First-principles data

compound & symmetry & method & result \\
\hline
RbAlSiO$_4$ & Pna2$_1$ & r²SCAN & mean on site force constant (Rb) 31 N/m; mean on site force constant (Al) 486 N/m; mean on site force constant (Si) 776 N/m; mean on site force constant (O) 342 N/m \\
Zn$_2$InPN$_4$ & Pmn2$_1$ & r²SCAN & mean on site force constant (Zn) 164 N/m; mean on site force constant (In) 244 N/m; mean on site force constant (P) 667 N/m; mean on site force constant (N) 329 N/m \\
Zr$_5$Sn$_3$B & P6$_3$/mcm & r²SCAN & mean on site force constant (Zr) 158 N/m; mean on site force constant (Sn) 141 N/m; mean on site force constant (B) 142 N/m \\
C$_2$H$_7$NS & Cc & r2SCAN+rVV10 & mean on site force constant (C) 759 N/m; mean on site force constant (H) 221 N/m; mean on site force constant (N) 863 N/m; mean on site force constant (S) 165 N/m \\
Hf$_5$CuSb$_3$ & P6$_3$/mcm & r²SCAN & mean on site force constant (Hf) 157 N/m; mean on site force constant (Cu) 98 N/m; mean on site force constant (Sb) 163 N/m \\
CaTi$_2$O$_5$ & Pbam & r²SCAN & mean on site force constant (Ca) 107 N/m; mean on site force constant (Ti) 390 N/m; mean on site force constant (O) 210 N/m \\
Ag$_2$NiMnO$_4$ & P2/m & r2SCAN+U & mean on site force constant (Ag) 143 N/m; mean on site force constant (Ni) 226 N/m; mean on site force constant (Mn) 412 N/m; mean on site force constant (O) 217 N/m \\
Sr$_2$Pt$_3$O$_9$ & I23 & r²SCAN & mean on site force constant (Sr) 85 N/m; mean on site force constant (Pt) 694 N/m; mean on site force constant (O) 223 N/m \\
Ca$_3$Ni$_7$B$_2$ & R$\bar{3}$m & r²SCAN & mean on site force constant (Ca) 94 N/m; mean on site force constant (Ni) 143 N/m; mean on site force constant (B) 182 N/m \\
NiGa$_2$Se$_4$ & P$\bar{3}$m1 & r2SCAN+rVV10 & mean on site force constant (Ni) 103 N/m; mean on site force constant (Ga) 156 N/m; mean on site force constant (Se) 135 N/m \\
Ba2MnTeSe2 & Pnma & r2SCAN+rVV10 & mean on site force constant (Ba) 63 N/m; mean on site force constant (Mn) 101 N/m; mean on site force constant (Te) 83 N/m; mean on site force constant (Se) 76 N/m \\
LaRhTe & F$\bar{4}$3m & r2SCAN+rVV10 & mean on site force constant (La) 136 N/m; mean on site force constant (Rh) 43 N/m; mean on site force constant (Te) 107 N/m \\
TiSn$_2$O$_6$ & P4$_2$/mnm & r²SCAN & mean on site force constant (Ti) 291 N/m; mean on site force constant (Sn) 410 N/m; mean on site force constant (O) 225 N/m \\
HoWO4Cl & C2/m & r²SCAN & mean on site force constant (Ho) 193 N/m; mean on site force constant (W) 1066 N/m; mean on site force constant (O) 285 N/m; mean on site force constant (Cl) 70 N/m \\
Al$_2$(CN$_2$)$_3$ & R$\bar{3}$c & r²SCAN & mean on site force constant (Al) 241 N/m; mean on site force constant (C) 945 N/m; mean on site force constant (N) 568 N/m \\
SrWF5 & C2/c & r2SCAN+U & mean on site force constant (Sr) 133 N/m; mean on site force constant (W) 451 N/m; mean on site force constant (F) 111 N/m \\